{"compound": "α-cristobalite SiO2(101) with 4.9 single silanols per nm²", "system": "band of the O-H stretch of OH bonded to Hf (the 3rd highest in wavenumber of 3 such; one mode per cell) at the reacting site before the step Hf-O-H* + Zr(NMe2)4 → Hf-O-Zr(NMe2)3* + HNMe2 (earlier: HfCl4 binds at O-H and loses Cl as HCl, then H2O replaces the grafted group's Cl with OH, releasing HCl (three times)), 1.6 nm² cell", "method": "rev-vdW-DF2", "mean internuclear distance r of the bonds taking part in the stretch [angstrom]": 0.973}
{"compound": "β-Si3N4(0001) with surface densities of 6.0 nm⁻² for NH2 and 6.0 nm⁻² for NH", "system": "band of the Si-N stretch of NH2 bonded to Si (one mode per cell) at the reacting site after the step N-H* + SiMe3Cl → N-SiMe2Cl* + CH4, 1.5 nm² cell", "method": "r²SCAN+rVV10", "remark": "the product may have lower forms", "mean internuclear distance r of the bonds taking part in the stretch [angstrom]": 1.723, "longitudinal Cartesian force constant between the bonded atoms [eV/Å²]": 20.5}
{"compound": "H/Si(100)-(2×1) at 1 ML coverage (one H on each dimerized Si)", "system": "band of the N-C stretch of CH2 bonded to C and N (mixed with the rock of CH3 bonded to C; the higher in wavenumber of 2 such; one mode per cell) at the reacting site after the step Si-H* + Hf(NEt2)4 → Si-Hf(NEt2)3* + HNEt2, 1.2 nm² cell", "method": "r²SCAN+rVV10", "remark": "the product may have lower forms", "mean internuclear distance r of the bonds taking part in the stretch [angstrom]": 1.451, "longitudinal Cartesian force constant between the bonded atoms [eV/Å²]": 19.0, "assigned motion's contribution to the vibrational band [%]": 33}
{"compound": "bare α-Al2O3(0001)", "system": "band of the Al-O stretch of O bonded to Al and Hf (one mode per cell) at the reacting site after the step HfCl3* → HfCl2* + Cl* (earlier: HfCl4 dissociates at its bond to Cl), 1.4 nm² cell", "method": "DFT (PBEsol)", "remark": "other bonds also changed, which the equation doesn't show; the product may have lower forms", "mean internuclear distance r of the bonds taking part in the stretch [angstrom]": 1.757}